Simulation summary

Formula, Symmetry, Theory, Remark, Result
NaRhO(AsO4), "C2/c, no. 15", HSE, -, computed band gap 0.00 eV
Sm3Au3Sb4, "I-43d, no. 220", r²SCAN+rVV10, -, volume 24.6 Å³/atom
Cs2LiNpI6, R-3m, r²SCAN+U, -, "electrons per atom (filled shells, Cs 5p) 6.0; band centre from the valence band top (filled shells, Cs 5p) -8.17 eV; electrons per atom (filled shells, Np 6d) 1.9; electrons per atom (filled shells, Np 5f) 4.2; band centre from the valence band top (filled shells, Np 5f) -0.51 eV; electrons per atom (filled shells, I 5p) 5.5"
CuNi2Mn3(PO4)6, "P1, no. 1", r²SCAN+U, -, nearest neighbours (P–O) 1.50 Å; nearest neighbours (Mn–O) 1.84 Å; nearest neighbours (Cu–O) 1.91 Å; nearest neighbours (Ni–O) 2.05 Å
Ti2VPt, "P42/mmc, no. 131", r²SCAN, "metallic, and in good metals electrons carry most of the heat", bulk over shear modulus 1.90; longitudinal sound speed 5.43 km/s; transverse sound speed 3.02 km/s; mean sound speed 3.36 km/s; Debye temperature 405 K; minimum lattice thermal conductivity 1.0 W/(m K)
SrCu2Au3, "P6/mmm, no. 191", r²SCAN, -, interband ε2 (0.5 eV) 71; interband ε2 (0.75 eV) 27; interband ε2 (1 eV) 18; interband ε2 (1.25 eV) 13; interband ε2 (1.5 eV) 12; interband ε2 (2 eV) 7.1
Mg4IrGe, C2/c, r²SCAN, -, interband ε2 (0.5 eV) 42; interband ε2 (0.75 eV) 27; interband ε2 (1 eV) 24; interband ε2 (1.25 eV) 26; interband ε2 (1.5 eV) 25; interband ε2 (2 eV) 21
SrIr, "Cmcm, no. 63", r²SCAN, -, mean Bader charge (Sr) 1.33 e; mean Bader charge (Ir) -1.33 e